Simulation summary

amorphous indium zinc oxide with an atomic In:Zn ratio of 2:1, O atom (bonded to 3 In and 1 Zn; 3.56 Å from the defect) at interstitial H (charge -1; as a hydroxyl; nearest metals Zn at 2.5 Å, Zn at 2.6 Å, In at 2.7 Å, In at 2.8 Å and In at 2.9 Å) by HSE06 on r2SCAN geometries (remark: such values missed their lab check; a learned potential made the glass; metals trap two of the electrons, and in HSE06 such forms are almost never as stable as charge +1; includes a lasting rearrangement of the glass; the sign means little, as η is near 1) -> quadrupole coupling C_Q of ¹⁷O -0.79 MHz
hydroxylated (-111) face of monoclinic-phase HfO2 bearing 2.3 terminal and 2.3 bridging OH groups per square nanometer, surface O atom (bonded to 2 Hf, and to S of the adsorbate; accepting an H bond from O; 0.5 Å below the adsorbate-free surface's top heavy atom) beside reacted SF4 (split into F3S (on O) and F (on Hf)), θ = 0.76 nm⁻² by r2SCAN+rVV10 (remark: other products may be lower) -> shortest bond length O-Hf 2.18 Å, longest bond length O-Hf 2.31 Å, bond length O-S (to the adsorbate) 1.73 Å, hydrogen-bond length from H to its acceptor (accepted from O) 1.80 Å
amorphous Ga-Zn oxide (Ga:Zn = 5:1), Ga atom (neighbours O at 1.78, 1.84, 1.88 and 2.09 Å; nearest metal Ga at 3.11 Å; 1.68 Å from the defect) at an O vacancy (charge +2; the missing O was bonded to 3 Ga; nearest metals Ga at 1.7 Å, Ga at 2.4 Å, Ga at 2.7 Å, Ga at 2.9 Å and Ga at 3.2 Å) by r2SCAN (remark: such values missed their lab check; a learned potential made the glass) -> quadrupole coupling C_Q of ⁷¹Ga 32.5 MHz, field-gradient asymmetry η 0.55
amorphous gallium zinc oxide with an atomic Ga:Zn ratio of 1:2, O atom (neighbours Ga at 1.85 Å (which has 4 O), Zn at 1.92 Å (4 O), Zn at 1.94 Å (4 O)), sample 1, generated by quenching, no defect introduced, smeared by 1 eV, energy axis anchored to the peak position measured for ZnO by r2SCAN with a full core hole (remark: such values missed their lab check; a learned potential made the glass) -> peak energy of the O K-edge absorption (5th of 5 peaks) 546.0 eV
diffusion of hydrogen in bulk ruthenium by r2SCAN+rVV10 (remark: the same calculation in r2SCAN missed its lab check) -> migration barrier of the interstitial H 0.54 eV
amorphous indium zinc oxide with an atomic In:Zn ratio of 1:5, Zn atom (with a share of the trapped electrons; neighbours O at 2.01, 2.07 and 2.09 Å; nearest metal Zn at 2.61 Å; 1.6 Å from the defect) at an O vacancy (charge 0; the missing O was bonded to 4 Zn; nearest metals Zn at 1.6 Å, Zn at 1.7 Å, Zn at 1.8 Å, Zn at 2.0 Å and Zn at 3.4 Å) by LAK ΔSCF on r2SCAN geometries (remark: not checked against measurements; a learned potential made the glass) -> core-level Zn 2p binding-energy shift (relative to its element's mean in the defect-free film) 0.21 eV
C-type yttrium oxide, Fe(Y), charge -2, spin 3/2, on the Y site with 6 O at a mean 2.28 Å, about C1 symmetry, nucleus: O with 4 Y at 2.23 to 2.30 Å, 3.77 Å from the atom with the most spin by HSE06 -> net p spin on the atom (in its PAW sphere) -0.006 electrons
amorphous indium gallium oxide with an atomic In:Ga ratio of 2:1, Ga atom (bonded to 4 O; 3.80 Å from the defect) at interstitial H (charge -1; as a hydroxyl; nearest metals In at 2.4 Å, In at 2.5 Å, In at 2.5 Å, In at 2.9 Å and Ga at 3.2 Å) by HSE06 on r2SCAN geometries (remark: such values missed their lab check; a learned potential made the glass; it may ionize in a larger cell; metals trap two of the electrons, and in HSE06 such forms are almost never as stable as charge +1; includes a lasting rearrangement of the glass) -> quadrupole coupling C_Q of ⁷¹Ga 4.3 MHz